{"compound": "Zr3Pd3Sb4", "space_group": "I-43d", "method": "DFT-r2SCAN", "G-modulus [GPa]": 48.8, "modulus of elasticity in tension [GPa]": 129, "Poisson's ratio σ": 0.32, "density [g/cm³]": 8.58, "bulk modulus of elasticity [GPa]": 123, "A^U": 0.01}
{"compound": "Cu3Ag2Au2", "space_group": "C2/m", "method": "DFT-r2SCAN", "G-modulus [GPa]": 30.2, "modulus of elasticity in tension [GPa]": 84.4, "Poisson's ratio σ": 0.40, "density [g/cm³]": 12.7, "bulk modulus of elasticity [GPa]": 134, "A^U": 2.6}
{"compound": "V2MoB2", "space_group": "P4/mbm", "method": "DFT-r2SCAN", "G-modulus [GPa]": 202, "modulus of elasticity in tension [GPa]": 490, "Poisson's ratio σ": 0.21, "density [g/cm³]": 7.04, "bulk modulus of elasticity [GPa]": 283, "A^U": 0.07}
{"compound": "MnRh5S", "space_group": "P4/mmm", "method": "DFT-r2SCAN", "G-modulus [GPa]": 93.9, "modulus of elasticity in tension [GPa]": 246, "Poisson's ratio σ": 0.31, "density [g/cm³]": 10.2, "bulk modulus of elasticity [GPa]": 217, "A^U": 0.37}